Crystal & Case & Theory & Remark & Result \\
\hline
Si$_{3}$N$_{4}$/GaN system (polar GaN orientations) & Si atom (bonded to 3 N at 1.75 to 1.77 Å and 1 Si at 2.42 Å; 1.8 Å from the defect's centre; 2.2 Å into the amorphous Si3N4 from the interface at the Ga face (0001) of GaN) at an N vacancy (charge -1; 1.5 Å into the amorphous Si3N4 from the interface at the Ga face (0001) of GaN) in a stack & HSE06 & one small model of the interface; a bond of the stack has broken & net charge on Si from ground-state IAO population analysis 1.18 e \\
clean 2×1-reconstructed Si(001) surface with one Sn impurity just beneath the reaction site & reaction GeH4(g) → GeH3* + H* (dissociative adsorption) at the two atoms of one dimer (bare Si and bare Si), 2.36 nm² cell & transition-state theory on r²SCAN+rVV10 & this method missed its lab check on barriers & log₁₀ of the rate of crossing the barrier from the gas, per free site, in s⁻¹, at p = 1 Torr and T = 400 °C 3.3; log₁₀ of the rate of crossing the barrier from the gas, per free site, in s⁻¹, at p = 1 Torr and T = 600 °C 3.3; log₁₀ of the rate of crossing the barrier from the gas, per free site, in s⁻¹, at p = 1 Torr and T = 800 °C 3.3; log₁₀ of the rate of crossing the barrier from the gas, per free site, in s⁻¹, at p = 1 Torr and T = 1000 °C 3.3; log10(k/s⁻¹) from the adsorbed state at 400 °C 10.1; log10(k/s⁻¹) from the adsorbed state at 600 °C 10.6 \\
the reaction CH3CH2CH2CH3* → CH3CH2CH2CH2* + H* on Si-terminated ZrSi2(021) (axes c < a < b) & - & optB88-vdW//rev-vdW-DF2 & the same calculation in rev-vdW-DF2 missed its lab check; the barrier may be too low, as DFT didn't follow the whole path & barrier height from the adsorbed reactant to the transition state 1.35 eV; E$_{TS}$ − E(gas-phase reactant) 0.89 eV \\
dehydrated amorphous SiO$_{2}$ with strained, exposed Si sites and 1.4 free OH/nm² & O atom (in C7H5CoO2; bonded to C; accepting an H bond from O) of reacted CoCp(CO)2 (inserted into a surface Si-O bond), coverage 0.69 per nm² & HSE06 ΔSCF on r²SCAN+rVV10 geometries & not checked against measurements; one small patch, and a learned potential made the glass; the surface is metastable, as it has a lower form; other products may be lower & core-level O 1s binding-energy shift (relative to O bonded to C in gaseous CoCp(CO)2) 0.65 eV \\